Simulation summary

At the HSE06 level, In6CPN in P-1 (remark: doubtful: it includes the strain energy of another functional's geometry) shows a mixing energy relative to In6CN2 and In6CP2 in the C2/m structure of 28.42 meV/atom.